Q: What does PW91 give for In2AlN3 in P-3m1 (at 8 GPa)?
A: The calculated E_g (direct) is 1.450 eV.

Task: estimate the LAK result for InAlN2 in Cm (+1.2% uniaxial strain along [010]) (remark: doubtful).
Answer: hole conductivity effective mass (directional harmonic mean) 0.612 m₀

Q: What does HSE06@PBE give for HfSnO4 in Cmmm (+3% uniaxial strain along [100])?
A: The calculated band-gap energy is 3.70 eV.

Task: estimate the PBE+U result for NaBiTi2O6 in R3.
Answer: mean atomic volume 12.2 Å³/atom

Task: estimate the GGA-PBEsol result for Pb3Zr2HfO9 in Pm.
Answer: mean atomic volume 14.3 Å³/atom

Task: estimate the PET-OMAD-S (machine-learned potential) result for InGa4P4Sb in R3m.
Answer: mean atomic volume 22.7 Å³/atom

Task: estimate the GFN1-xTB (tight binding) result for B6N5P in Cm (remark: without LO-TO splitting).
Answer: highest-frequency Γ mode without LO–TO splitting 1311 1/cm

Task: estimate the PET-OMAD-S (machine-learned potential) result for Sn2GeSi in Pm.
Answer: mean atomic volume 27.6 Å³/atom

Task: estimate the GGA-PBEsol result for InBAsSb in Pmm2.
Answer: E_f 0.30 eV atom⁻¹

Q: What does HSE give for Ti2N2S in Cmc21?
A: The calculated band-gap energy is 2.24 eV.

Q: What does GGA-PBEsol give for B2 ScAl?
A: The mean atomic volume is 18.7 Å³/atom.

Task: estimate the SevenNet-l3i5 (machine-learned potential) result for Pt3Zn in Pm-3m (on the lattice of Ag3Zn).
Answer: lowest optical-branch frequency at the BZ center (negative for an imaginary mode) -43.22 1/cm

Q: What does PET-OMat-S (machine-learned potential) give for Mg4Bi2BrCl in P2/m (remark: doubtful: the cells may differ in a second way, such as a distortion that only some of them made, so their differences needn't come from the stated change; without LO-TO splitting)?
A: The highest-frequency Γ mode without LO–TO splitting is 306 1/cm.

Task: estimate the LDA result for Sn4STe7 in P3m1 (on the lattice of Mo4STe7).
Answer: density of states within about 0.4 eV of the Fermi energy 0.633 states/eV per atom

Task: estimate the r²SCAN result for HfNbC2 in P4/mmm.
Answer: Debye temperature derived from elastic moduli 644.2 K

Task: estimate the GFN1-xTB (tight binding) result for TiO2 in Fd-3m (+1.2% biaxial strain in the (001) plane).
Answer: energy difference ΔE with respect to the unstrained lattice 1.073 meV/atom and half-trace of the in-plane stress tensor (compression negative) 0.676 GPa